Simulation summary

formula; symmetry; system; method; result
Ru (elemental ruthenium); P6₃/mmc; interstitial O paired with Al substituting for Ru, 96-site supercell, pair separation 2.90 Å, 3 common host neighbors, O coordinated by 4 Ru; r²SCAN; "change in the relaxation volume on pairing 0.1 Å³; largest displacement of a host atom 0.41 Å; Bader charge of Al 1.96 e; shortest Al-Ru distance 2.61 Å; displacement of Al off the lattice site 0.08 Å; Bader charge of O -0.96 e"
Mo (molybdenum); Im3̄m; Al-Ti complex formed by replacing two Mo atoms with one Al and one Ti, cell with 108 lattice sites, actual separation 3.10 Å, nominal site separation 3.15 Å, 4 mutual host neighbours; r²SCAN; "change in the relaxation volume on pairing 0.2 Å³; largest displacement of a host atom 0.04 Å; Bader charge of Al 1.00 e; shortest Al-Mo distance 2.76 Å; displacement of Al off the lattice site 0.01 Å; Bader charge of Ti 1.20 e"
Cu (copper); Fm3̄m; interstitial O paired with Ge substituting for Cu, 108-site supercell, pair separation 3.23 Å, 3 common host neighbors, O coordinated by 6 Cu; r²SCAN; "change in the relaxation volume on pairing 0.1 Å³; largest displacement of a host atom 0.20 Å; Bader charge of Ge -0.02 e; shortest Ge-Cu distance 2.51 Å; displacement of Ge off the lattice site 0.09 Å; Bader charge of O -1.15 e"